RuBiSe (space group P21/c), O-on-Se substitution (OSe), under the most favorable growth conditions for the defect | r2SCAN with HSE06 band edges (remark: further charges may be stable) | E_form (E_F at midgap): 2.20 eV
AlInAs2 (space group R3m), C-on-As substitution (CAs), 3a (0, 0, 0.62), allowed μ_i giving the lowest defect ΔH_f | r2SCAN+rVV10 with HSE06 band edges | E_form (E_F at midgap): 1.52 eV